compound	symmetry	case	functional	calculated E_gap [eV]	experiment
rubidium lutetium oxide RbLuO₂	P6₃/mmc	(11-20) slab, 5.1 Å thick	vdW-DF-C09	1.5	-
InGa2As2Sb	I-4m2	-	HSE12	0.7	-
Fe-Co-Pt-Ni compound Fe₄Co₄PtNi	Amm2	-	HSE06 hybrid DFT	0.0	-
lanthanum gallium oxide La₃GaO	C2/m	(0 1 0) slab, 8.7 Å thick	HSE06 hybrid DFT	0.0	-
Cs4BeAs2	R-3m	-	HSE06 hybrid DFT	1.5	-
Ca4AuSnN2	Amm2	(110) surface, 7.1 Å film	r2SCAN+D3(BJ)	0.0	-
Re₂SSeTe₂	P-1	two-dimensional (2D) nanosheet, number of layers: 2	HISS	1.6	-
Na2ScSbS4	P2/m	-	HSE06 hybrid DFT	2.2	-
Ti-Rh compound Ti₂Rh	I4/mmm	(0 0 1) slab, 9.7 Å thick	HSEsol	0.0	bulk Ti2Rh (phase not stated): band gap 0 eV (a metal, no gap)
Fe-Pt-Ni compound Fe₆Pt₅Ni	Immm	(0 0 1) slab, 16.9 Å thick	r2SCAN meta-GGA	0.0	-
strontium cadmium chromium oxide SrCdCr₂O₈	I-4m2	-	DD-RSH-CAM	5.7	-
Rh-In-Al compound Rh₅InAl₄	P4/mmm	(1 0 1) slab, 8.7 Å thick	vdW-DF3-opt2	0.0	-